Compound & Symmetry & Case & Theory & Remark & Result \\
\hline
zincite (zinc oxide) & - & (N$_{O}$–Ag$_{Zn}$) defect complex, charge +2, spin 1, about Cs symmetry, nucleus: Ag with 1 N at 2.13 Å and 2 O at 2.25 Å, part of the defect, 2.13 Å from the atom with the most spin & DD-PBE0 on HSE06 geometries & transition-metal guests' couplings missed their lab check; the orbital term is left out, and may be large & a$_{iso}$(¹⁰⁷Ag) -52.1 MHz; (A$_{∥}$ − A$_{iso}$)/2 for ¹⁰⁷Ag -5.95 MHz \\
α-cristobalite SiO2(101) with 4.9 single silanols per nm² & - & etch step (*O)3SiCl + HCl(g) + H2O(g) → (*O)2SiCl2 + *OH + H2O(g) (HCl breaking the Si-O back bond, with H2O as the proton's relay), 1.63 nm² cell & rev-vdW-DF2//r2SCAN+rVV10 & not checked against measurements; a better way to the gas may need less & energy required to desorb the volatile reaction product 0.35 eV \\
GeSe in non-crystalline form & - & reaction Ge-Ge + CH3OH → Ge-OCH3 + H-Ge of one molecule with one Ge-Ge bond, Ge–Ge bond length 2.72 Å (typical), attacked Ge with 2 Se and 1 Ge neighbours, leaving Ge with 2 Se and 2 Ge neighbours at 114°, 115° and 127° to the bond, molecule beside the bond before reacting & r2SCAN+rVV10 & a learned potential made the glass & separation between the attacked Ge and the departing Ge 2.63 Å; Ge···O separation of the attacked centre and the guest molecule's O 2.10 Å; O(molecule)–H(transferred) distance 1.00 Å; leaving Ge–transferred H separation 4.35 Å \\
shorted capacitor of tetragonal (P4mm) BaTiO3 (001) between Ru(0001) electrodes & - & 11 cation planes thick, ending in BaO, hcp Ru strained to fit the film, single domain & r2SCAN+rVV10 & this method missed its lab check; an interface reacted; includes any change in the interface's bonding & change in electron barrier height on polarisation reversal (pointing away from the electrode minus towards it) -0.18 eV; eff. screening length -0.022 Å \\
the aqueous cleavage of the Si-N bond of Si(NHSiH3)(OH)2-NHSiH3 (a cluster model of silicon nitride) by HF with HCl & - & 3 further explicit waters, etchant at 1 mol/L, its parts already together, associative path & ωB97M-V/C-PCM//B3LYP-D4 & this method missed its lab check & Gibbs energy change ΔG for forming the prereaction complex from the separated reactants at 25 °C -6.9 kJ/mol; free energy of TS1 with respect to the isolated reactants at 25 °C (Si–F formation with 3 H transfers) 20.7 kJ/mol; ΔG$_{IM}$ relative to the sum of the isolated reactants (adduct intermediate, T = 25 °C) -23.6 kJ/mol; Gibbs energy at 25 °C of the second transition state, where the silicon–nitrogen bond breaks, referenced to infinitely separated reactants -15.1 kJ/mol; Gibbs free energy of the product complex relative to the separated reactants at 25 °C -79.7 kJ/mol \\
hydroxylated α-Al$_{2}$O$_{3}$(0001) (15.3 bridging OH/nm²) & - & C atom (in a molecule with no bond to the surface; bonded to 3 H and C; one of 3 alike) of intact adsorbed (3-aminopropyl)triethoxysilane, at a coverage of 0.73/nm² & HSE06 ΔSCF on r2SCAN+rVV10 geometries & its lab check passed, but had no case like this & C 1s BE (vs. E$_{vac}$ of the adsorbate-free surface, one-point calibration to experiment) 290.09 eV \\
monoclinic hafnium oxide & - & (La$_{Hf}$–Al$_{Hf}$) defect complex, charge -2, atom: O with 1 Al at 1.83 Å, 1 Hf at 2.06 Å and 1 La at 2.30 Å, 1.8 Å from the defect & r2SCAN ΔSCF & such values missed their lab check & O 1s XPS chemical shift vs. the equivalent site in the defect-free crystal -1.03 eV; O 1s binding energy minus its site-averaged value in the defect-free lattice -1.27 eV; initial-state component of the oxygen 1s XPS chemical shift, referenced to the same crystallographic site in the defect-free host -1.14 eV; final-state contribution to the O 1s core-level shift relative to the same site in the perfect crystal 0.11 eV \\
reorganized form of the bare monoclinic ZrO$_{2}$ (001) facet after HBr adsorption to a coverage of 0.9 nm⁻² & - & simulation cell with a 1.07 nm² cross-section parallel to the surface & r2SCAN+rVV10 & - & average Bader charge on added H atoms coordinated to 1 O 0.60 e; average H–O distance for added H with 1 bonded O neighbours 0.962 Å \\
amorphous SiO2 on amorphous InGaZnO4 & - & added N atom (bonded to 1 O at 1.43 Å, 1 Si at 1.83 Å and 2 In at 2.12 to 2.13 Å; 1.9 Å into the amorphous InGaZnO4 from the interface) at an O vacancy with 2 N in place of 2 O beside it (charge +2; 1.1 Å into the amorphous InGaZnO4 from the interface) in a stack & HSE06 & one small model of the interface; includes a wider rearrangement of the stack; an unsure alignment & ground-state IAO charge of N -0.55 e \\
molybdenum (Mo) & Im$\bar{3}$m, cubic & I bound to a monovacancy, relative to the vacancy-free host, I adjacent to 14 Mo, HI as I source and H$_{2}$ as by-product & PBEsol on rescaled r2SCAN geometries & not checked against measurements & solution energy without ZPE correction 2.83 eV; ZPE-corrected solution energy (ZPE from r2SCAN) 2.85 eV \\
cubic dysprosium oxide & - & P$_{O}$, Δμ_P = 0 eV, Δμ_O = 0 eV, relative to the elemental phases & r2SCAN with HSE06 band edges & an unsure finite-size correction; the guest's 4f shell is frozen; not checked against measurements & defect formation energy of the +7 charge state for E$_{F}$ at the valence band edge -7.76 eV; defect formation energy of the +6 charge state for E$_{F}$ at the valence band edge -6.09 eV \\
a-InGaO (In:Ga = 3:1) & - & O atom (bonded to 3 In; 3.33 Å from the defect) at interstitial H (charge -1; as H on metal; nearest metals In at 1.8 Å, In at 2.1 Å, In at 2.8 Å, In at 2.9 Å and In at 3.5 Å) & r2SCAN & such values missed their lab check; a learned potential made the glass; usually not the lowest form at this charge & ¹⁷O NMR quadrupolar coupling parameter C_Q 4.83 MHz; asymmetry parameter η of the electric field gradient tensor 0.66 \\
an As vacancy with added 2 F near the interface of Al2O3 on As-terminated In0.5Ga0.5As(001) & - & 1.1 Å into the In0.5Ga0.5As from interface 1, the upper As-terminated (001) face of In0.5Ga0.5As against Al2O3 & HSE06 & one site in one model; this method missed its lab check & isotropic In-115 hyperfine coupling constant of the atom with the largest spin density, charge state 0 4881.0 MHz \\
SiHOC(CF$_{3}$)(CHC(CF$_{3}$)(O))(ads) on Ir(100) & - & - & r2SCAN+rVV10//rev-vdW-DF2 & the same calculation in rev-vdW-DF2 missed its lab check & formation energy referenced to gas-phase H$_{2}$O, CH$_{4}$, SiH$_{4}$, HF and H$_{2}$ 5.58 eV \\
the aqueous cleavage of the Si-N bond of SiF2-NH in the ring SiF2NH(SiH2NH) (a cluster model of silicon nitride) by acid hydrolysis with H3O⁺ & - & 3 further explicit waters, etchant at 1 mol/L, direct path with no adduct & DLPNO-CCSD(T)/CBS//B3LYP-D4 plus ωB97M-V/SMD solvation & this method missed its lab check & Gibbs energy change ΔG for forming the prereaction complex from the separated reactants at 25 °C 38.8 kJ/mol; Gibbs free energy of the product complex relative to the separated reactants at 25 °C -110.6 kJ/mol \\
amorphous oxide with a metal composition of In:Ga:Zn = 2:3:1 & - & O atom (neighbours Ga at 1.83 Å (which has 4 O), In at 2.12 Å (4 O), In at 2.13 Å (4 O); 2.69 Å from the defect) at an O vacancy (charge 0; the missing O was bonded to 3 In; nearest metals In at 1.4 Å, In at 2.1 Å, In at 2.2 Å, Ga at 3.1 Å and Zn at 3.3 Å), 1 eV smearing, energy calibration from the experimental ZnO peak position & r2SCAN with a full core hole & such values missed their lab check; a learned potential made the glass & O K-edge absorption onset at a cross section of 0.25 Mb 531.23 eV; O K-edge absorption centroid position in the 528–548 eV window 538.35 eV; O K-edge NEXAFS peak position (1st of 4) 531.9 eV; O K-edge NEXAFS peak energy (2nd peak out of 4) 534.7 eV; position of the 3rd of 4 oxygen K-edge X-ray absorption peaks 536.4 eV; energy of the 4th of 4 peaks in the oxygen K-edge X-ray absorption spectrum 543.8 eV \\
4H-silicon carbide & P6$_{3}$mc, hexagonal & Si$_{i}$, 4H polytype, charge +1, spin 1/2, about C1 symmetry, nucleus: Si with 3 C at 1.84 to 1.86 Å and 6 Si at 2.31 to 2.36 Å, part of the defect, 2.36 Å from the atom with the most spin & r2SCAN on HSE06 geometries & this charge is never the stable one; probably depends on the cell's size; sensitive to the k-mesh; the isotropic part lacks core polarization & isotropic hyperfine constant a(²⁹Si) -18.5 MHz; ²⁹Si anisotropic HFCC A$_{aniso}$ (A∥ = A$_{iso}$ + 2A_aniso) -2.95 MHz \\
Ru(0001), with a quarter layer of O in hcp hollows (2×2) & - & C atom (bonded to 3 H and C; C-C 1.51 Å) of intact adsorbed Hf(NEtMe)4, coverage 0.57 per nm² & RPBE ΔSCF on r2SCAN+rVV10 geometries & its lab check passed, but had no case like this & binding energy of the C 1s photoemission line (zero at the Fermi level, calibrated using one measured line) 284.56 eV \\
orthorhombic Hf$_{0.5}$Zr$_{0.5}$O$_{2}$ capacitor with TiN(111) electrodes and an excess of 5.6 oxygen atoms per nm² & - & N atom (bonded to 6 Ti at 2.05 to 2.11 Å; 3.0 Å from the defect's centre; 1.1 Å into the electrode from the electrode's outer plane that the polarization points towards) at F on N's site (1.0 Å into the electrode from the electrode's outer plane that the polarization points towards) in a stack & r2SCAN ΔSCF & atoms' shifts narrowly missed their lab check; one small model of the interface; the oxide has a head-to-head domain wall & N 1s CEBE (zero at E$_{F}$, scale calibrated to one measured line) 397.85 eV; N 1s core-level shift relative to the mean binding energy inside the defect-free electrode 0.87 eV \\
the gas-phase ligand exchange MoO2I2 + Al(C2H5)3 → MoO2(C2H5)I + Al(C2H5)2I & - & - & ωB97X-D3(BJ) & - & length of the newly formed Mo–C bond in the first product 2.09 Å; Mayer's bond order for the new molybdenum-carbon bond in the first-listed product 1.03; partial atomic charge (Hirshfeld) on Mo in product 1 0.81 e; r(Al–I) for the bond formed in the second product 2.47 Å; MBO(Al–I) for the new bond in the second product 1.15; Hirshfeld charge on Al in the second product 0.51 e \\
c-silicon & - & (S$_{Si}$–Al$_{Si}$) defect complex, lowest-energy configuration for each charge state & DD-r2SCAN & - & lowest eigenvalue of the elastic dipole tensor in charge state 0 (positive for lattice expansion) -0.6 eV; intermediate principal elastic dipole component, charge 0 (sign convention: positive = expansive) 0.8 eV; largest principal value of the elastic dipole tensor in charge state 0 (positive for lattice expansion) 9.4 eV \\
reaction SiI* → I* + Si* on Si/Ti-terminated C54-TiSi2(131) (axes a < b < c) & - & - & r2SCAN+rVV10//rev-vdW-DF2 & not checked against measurements & reaction energy for separately adsorbed reactants and products -0.52 eV \\
hexagonal boron nitride & - & V$_{N}$, N↑ − N↓ equivalent to 1 μB at q = 0 and 0 μB at q = -1 & r2SCAN & such values missed their lab check & reorganisation energy λ for q = 0, starting at the q = -1 equilibrium geometry 0.76 eV; mean number of phonons emitted (Huang–Rhys factor) on relaxing in charge state 0 from the charge -1 geometry 17; 1D effective phonon energy ħΩ, charge 0, 0/-1 CCD 39 meV; reorganisation energy λ for q = -1, starting at the q = 0 equilibrium geometry 0.58 eV; mean number of phonons emitted (Huang–Rhys factor) on relaxing in charge state -1 from the charge 0 geometry 13; 1D effective phonon energy ħΩ, charge -1, 0/-1 CCD 37 meV \\
am-Ga$_{2}$O$_{3}$ & - & Ga atom (bonded to 4 O; 3.51 Å from the defect) at an O vacancy (charge +2; the missing O was bonded to 4 Ga; nearest metals Ga at 2.0 Å, Ga at 2.1 Å, Ga at 2.5 Å, Ga at 2.7 Å and Ga at 3.1 Å) & LAK on r2SCAN geometries & such values missed their lab check; a learned potential made the glass & ⁷¹Ga quadrupole coupling constant (C_Q) -15.8 MHz \\
a Si vacancy near the interface of nitrided SiO2 on the polar faces of 4H-SiC & - & 3.2 Å into the 4H-SiC from interface 1, the Si face, (0001), of 4H-SiC against nitrided SiO2 & HSE06 & one site in one model; this method missed its lab check & ε(-2/-3) − E$_{VBM}$, 4H-SiC 2.77 eV \\
Mg on Ga's site with added H near the interface of Al2O3 on GaN(0001) & - & interface 1 (Al$_{2}$O$_{3}$ on Ga-polar GaN(0001)), 0.6 Å into the GaN & r2SCAN & one site in one model; shallow levels aren't counted & charge state stable throughout the band gap of GaN 0.00 e \\
palladium (Pd) & Fm$\bar{3}$m, cubic & tensile axis ∥ [111], all other σ$_{ij}$ = 0 & r2SCAN & a lower, probably false magnetic state was set aside; past the first instability in r2SCAN & min. Pd-Pd distance at max. stress (neighbors defined at zero strain) 2.65 Å; largest separation of initially neighboring palladium atoms at the highest stress reached 3.26 Å \\
β-Si3N4(0001) with 6.0 NH2 and 6.0 NH per nm² & - & reaction Ta-N-H* + Ti(NMe2)4 → Ta-N-Ti(NMe2)3* + HNMe2 (next cycle's ligand exchange; following N-H* + TaCl5 → N-TaCl4* + HCl and then N-TaCl4* + NH3 → N-TaCl3(NH2)* + HCl and then N-TaCl3(NH2)* + NH3 → N-TaCl2(NH2)2* + HCl and then N-TaCl2(NH2)2* + NH3 → N-TaCl(NH2)3* + HCl and then N-TaCl(NH2)3* + NH3 → N-Ta(NH2)4* + HCl; the grafted Ta is bonded to one NH of the surface), 1.50 nm² cell & rev-vdW-DF2//r2SCAN+rVV10 & not checked against measurements; other bonds change too & ΔE$_{rxn}$ (separated reactants → separated products) -0.21 eV; reaction energy ΔE$_{r}$ before product desorption, referenced to the separated reactants -0.81 eV; energy cost of releasing the product molecule from the surface into the gas phase 0.60 eV \\
an extra Sn atom in hydrogenated amorphous silicon, with 10% H & - & Fermi level at mid-gap & r2SCAN & not checked against measurements; a learned potential made the glass; no lower charge was tried & most stable charge state 0.00 e \\
gas-phase dissociation BMe2(tBu)⁺ → BMe2⁺ + tBu & - & - & ωB97M-V//ωB97X-D3(BJ) & not checked against measurements & dissociation energy D_0 1.19 eV \\
stibnite antimony trisulfide & - & Au$_{Sb}$, Wyckoff 4c, CN = 6 (S), d$_{avg}$ = 2.84 Å & DD-RSH-CAM & - & highest stable charge state 2 e; lowest stable charge state -2 e \\
am-In$_{2}$O$_{3}$ & - & O atom (bonded to 4 In; 3.70 Å from the defect) at interstitial H (charge -1; as a hydroxyl; nearest metals In at 2.5 Å, In at 2.6 Å, In at 2.6 Å, In at 2.7 Å and In at 3.0 Å) & HSE06 on r2SCAN geometries & such values missed their lab check; a learned potential made the glass; it may ionize in a larger cell; metals trap two of the electrons, and in HSE06 such forms are almost never as stable as charge +1; includes a lasting rearrangement of the glass & ¹⁷O NMR quadrupolar coupling parameter C_Q 3.12 MHz \\